Ti3Nb2N6 (Cmmm) by r2SCAN → density 5.94 g/cm³, energy above competing phases 44 meV/atom, cohesive energy 6.63 eV/atom, states at Fermi level 0.22 per eV per atom
Ga2 Mg3 Pd2 Rh4 Sb1(001) slab (I4/mmm, tetragonal) by learned potential, on a structure that it relaxed and DFT didn't → adsorption energy of Cl by a learned potential, on a structure that it relaxed and DFT didn't -0.70 eV
YRh2 (P63/mmc), (11-22) surface by r2SCAN → work function 3.71 eV
Lu1 O6 V2 (C2/m, monoclinic) by HSE06 → computed least direct gap 2.52 eV, density 5.79 g/cm³, energy above competing phases 90 meV/atom
La7 Ni17 (I-42m, tetragonal) by r2SCAN → volume 15.7 Å³ per atom
As1 Rh2 Sn1(010) slab (P2_1/c, monoclinic) by r2SCAN → adsorption energy of whole H2 in r2SCAN -0.17 eV
BaNi5Ge3 (Cmcm), interstitial H by r2SCAN → change of the cell's net moment with one H atom added 0.00 μB
Ge4Se (Cmcm) by r2SCAN+rVV10 → formation energy -0.06 eV per atom
OsB (P-6m2) by r2SCAN → formation energy -0.26 eV per atom
As5 Ga2 In3 (R3m, rhombohedral) by r2SCAN+rVV10 → formation energy -0.36 eV per atom
BaSrPt2O6 (P21/c) by r2SCAN → elongation of the equilibrium shape 3.2, flatness of the equilibrium shape 1.1, share of the equilibrium shape on its main form of face 29 %, mean surface energy of the equilibrium shape 0.74 J/m², formation energy of a 5 nm particle -1.616 eV per atom, sphericity of the equilibrium shape 0.78
γ-sodium molybdate by r2SCAN → bulk modulus 38 GPa